First-principles data

crystal	system	functional	remark	initial-state O 1s binding-energy shift (relative to its element's mean in the defect-free film) [eV]	initial-state O 1s binding-energy shift (relative to the same atom without the defect) [eV]
low-density a-InGaZnO4 (ρ = 5.53 g/cm³)	O atom (bonded to 2 In, 1 Ga and 1 Zn; 3.46 Å from the defect) at an O vacancy holding two H (charge +2; as one H on metal and a hydroxyl; the missing O was bonded to 3 In and 1 Ga; nearest metals Ga at 1.9 Å, In at 2.3 Å, In at 2.4 Å, In at 2.6 Å and In at 3.5 Å)	r2SCAN meta-GGA	not checked against measurements; a learned potential made the glass; includes a lasting rearrangement of the glass; without the cell's charged background, about 0.2 eV higher per unit of positive charge; with the core hole its sign may differ	0.32	-0.01
amorphous InGaO_x (In/Ga = 1/1)	O atom (bonded to 1 In and 2 Ga; 2.76 Å from the defect) at interstitial H (charge -1; as H on metal; nearest metals Ga at 1.5 Å, In at 1.9 Å, In at 3.1 Å, Ga at 3.2 Å and Ga at 3.2 Å)	r2SCAN meta-GGA	not checked against measurements; a learned potential made the glass; usually not the lowest form at this charge; without the cell's charged background, about 0.2 eV higher per unit of positive charge; with the core hole its sign may differ	0.07	0.10
amorphous In-Ga oxide (In:Ga = 1:2)	O atom (neighbours Ga at 1.81 Å (which has 4 O), Ga at 1.89 Å (6 O), In at 2.03 Å (5 O); 2.52 Å from the defect) at an O vacancy (charge 0; the missing O was bonded to 2 In and 2 Ga; nearest metals Ga at 1.8 Å, In at 1.8 Å, Ga at 2.2 Å, In at 2.8 Å and Ga at 3.5 Å)	r2SCAN meta-GGA	not checked against measurements; a learned potential made the glass; includes a lasting rearrangement of the glass; with the core hole its sign may differ	-0.30	0.48
In-Ga-Zn oxide (amorphous, 10:1:1 metal atomic ratio)	O atom (bonded to 4 In; 3.83 Å from the defect) at interstitial H (charge -1; as a hydroxyl; nearest metals Ga at 2.4 Å, In at 2.8 Å, In at 3.0 Å, In at 3.1 Å and In at 3.1 Å)	r2SCAN meta-GGA	not checked against measurements; a learned potential made the glass; metals trap two of the electrons, and in HSE06 such forms are almost never as stable as charge +1; includes a lasting rearrangement of the glass; without the cell's charged background, about 0.2 eV higher per unit of positive charge; with the core hole its sign may differ	-0.14	-0.06
In-Ga-Zn oxide (amorphous, 1:2:1 metal atomic ratio)	O atom (bonded to 2 In and 2 Ga; 3.47 Å from the defect) at an O vacancy holding one H (charge -1; as H on metal; the missing O was bonded to 1 In, 2 Ga and 1 Zn; nearest metals Ga at 1.8 Å, In at 2.0 Å, In at 2.2 Å, Zn at 2.5 Å and In at 3.2 Å)	r2SCAN meta-GGA	not checked against measurements; a learned potential made the glass; the structure isn't a minimum in HSE06; metals trap two of the electrons, and in HSE06 such forms are almost never as stable as charge +1; without the cell's charged background, about 0.2 eV higher per unit of positive charge; with the core hole its sign may differ	-0.26	-0.22
In-Ga-Zn oxide (amorphous, 3:1:2 metal atomic ratio)	O atom (bonded to 2 In, 1 Ga and 1 Zn; 3.20 Å from the defect) at an O vacancy holding two H (charge 0; as two H on metals; the missing O was bonded to 4 In; nearest metals In at 1.9 Å, In at 2.2 Å, In at 2.4 Å, In at 2.4 Å and Ga at 3.4 Å)	r2SCAN meta-GGA	not checked against measurements; a learned potential made the glass; with the core hole its sign may differ	0.30	0.24
In-Ga-Zn oxide (amorphous, 1:1:4 metal atomic ratio)	O atom (bonded to 1 Ga and 3 Zn; 3.28 Å from the defect) at an O vacancy (charge +2; the missing O was bonded to 2 In, 1 Ga and 1 Zn; nearest metals In at 1.9 Å, Zn at 2.0 Å, Ga at 2.4 Å, In at 2.6 Å and Zn at 3.2 Å)	r2SCAN meta-GGA	not checked against measurements; a learned potential made the glass; without the cell's charged background, about 0.2 eV higher per unit of positive charge; with the core hole its sign may differ	-0.30	-0.34
amorphous-phase Ga2O3	O atom (bonded to 4 Ga; 3.54 Å from the defect) at interstitial H (charge +1; as a hydroxyl; nearest metals Ga at 2.4 Å, Ga at 2.6 Å, Ga at 2.6 Å, Ga at 3.1 Å and Ga at 3.4 Å)	r2SCAN meta-GGA	not checked against measurements; a learned potential made the glass; includes a lasting rearrangement of the glass; without the cell's charged background, about 0.2 eV higher per unit of positive charge; with the core hole its sign may differ	0.93	0.12
amorphous-phase In2O3	O atom (bonded to 3 In; 3.81 Å from the defect) at interstitial H (charge +1; as a hydroxyl; nearest metals In at 2.7 Å, In at 2.8 Å, In at 3.1 Å, In at 3.2 Å and In at 3.2 Å)	r2SCAN meta-GGA	not checked against measurements; a learned potential made the glass; includes a lasting rearrangement of the glass; without the cell's charged background, about 0.2 eV higher per unit of positive charge; with the core hole its sign may differ	0.27	0.04
amorphous GaZnO_x (Ga/Zn = 1/1)	O atom (bonded to 1 Ga and 3 Zn; 3.18 Å from the defect) at an O vacancy holding two H (charge +2; as one H on metal and a hydroxyl; the missing O was bonded to 2 Ga and 1 Zn; nearest metals Ga at 1.7 Å, Ga at 2.1 Å, Zn at 2.2 Å, Zn at 3.3 Å and Zn at 3.5 Å)	r2SCAN meta-GGA	not checked against measurements; a learned potential made the glass; without the cell's charged background, about 0.2 eV higher per unit of positive charge; with the core hole its sign may differ	0.03	-0.03
amorphous InGaO_x (In/Ga = 1/5)	O atom (bonded to 3 Ga; 3.37 Å from the defect) at interstitial H (charge +1; as a hydroxyl; nearest metals Ga at 2.3 Å, Ga at 2.6 Å, Ga at 2.6 Å, Ga at 2.7 Å and Ga at 2.9 Å)	r2SCAN meta-GGA	not checked against measurements; a learned potential made the glass; without the cell's charged background, about 0.2 eV higher per unit of positive charge; with the core hole its sign may differ	-0.29	0.00
In-Ga-Zn oxide (amorphous, 5:1:3 metal atomic ratio)	O atom (bonded to 3 In and 1 Zn; to 3 In without the defect; 3.72 Å from the defect) at an O vacancy (charge 0; the missing O was bonded to 3 In; nearest metals In at 2.0 Å, Zn at 2.2 Å, In at 2.4 Å, In at 2.5 Å and In at 2.9 Å)	r2SCAN meta-GGA	not checked against measurements; a learned potential made the glass; the structure isn't a minimum in HSE06; it may ionize in a larger cell; with the core hole its sign may differ	0.07	0.33
amorphous In-Ga-Zn oxide (In:Ga:Zn = 1:3:6)	O atom (bonded to 2 Ga and 2 Zn; 3.25 Å from the defect) at an O vacancy holding two H (charge +2; as one H on metal and a hydroxyl; the missing O was bonded to 1 In, 1 Ga and 2 Zn; nearest metals Ga at 1.9 Å, Zn at 2.0 Å, Zn at 2.2 Å, In at 3.1 Å and Ga at 3.5 Å)	r2SCAN meta-GGA	not checked against measurements; a learned potential made the glass; without the cell's charged background, about 0.2 eV higher per unit of positive charge; with the core hole its sign may differ	0.70	0.13
In-Ga-Zn oxide (amorphous, 1:3:2 metal atomic ratio)	O atom (bonded to 1 In, 1 Ga and 1 Zn; 2.51 Å from the defect) at an O vacancy holding one H (charge +1; as H on metal; the missing O was bonded to 3 Ga; nearest metals Ga at 1.7 Å, Ga at 1.9 Å, Ga at 2.0 Å, Zn at 3.5 Å and Zn at 3.5 Å)	r2SCAN meta-GGA	not checked against measurements; a learned potential made the glass; without the cell's charged background, about 0.2 eV higher per unit of positive charge; with the core hole its sign may differ	-0.06	0.13
amorphous In-Ga-Zn oxide (In:Ga:Zn = 1:1:2)	O atom (bonded to 1 In, 1 Ga and 2 Zn; 3.96 Å from the defect) at interstitial H (charge -1; as H on metal; nearest metals Ga at 1.7 Å, In at 1.9 Å, Zn at 2.7 Å, In at 3.1 Å and Zn at 3.2 Å)	r2SCAN meta-GGA	not checked against measurements; a learned potential made the glass; usually not the lowest form at this charge; without the cell's charged background, about 0.2 eV higher per unit of positive charge; with the core hole its sign may differ	-0.38	0.33
In-Ga-Zn oxide (amorphous, 4:2:3 metal atomic ratio)	O atom (bonded to 3 In and 1 Ga; 3.00 Å from the defect) at an O vacancy (charge +2; the missing O was bonded to 2 In and 1 Ga; nearest metals In at 2.3 Å, In at 2.3 Å, Ga at 2.4 Å, Zn at 2.6 Å and Zn at 3.4 Å)	r2SCAN meta-GGA	not checked against measurements; a learned potential made the glass; without the cell's charged background, about 0.2 eV higher per unit of positive charge; with the core hole its sign may differ	0.95	0.14
In-Ga-Zn oxide (amorphous, 2:1:2 metal atomic ratio)	O atom (bonded to 1 In, 1 Ga and 1 Zn; 3.19 Å from the defect) at an O vacancy (charge +2; the missing O was bonded to 1 In, 1 Ga and 1 Zn; nearest metals Zn at 2.3 Å, Ga at 2.7 Å, In at 3.0 Å, In at 3.1 Å and Ga at 3.4 Å)	r2SCAN meta-GGA	not checked against measurements; a learned potential made the glass; without the cell's charged background, about 0.2 eV higher per unit of positive charge; with the core hole its sign may differ	-0.18	0.10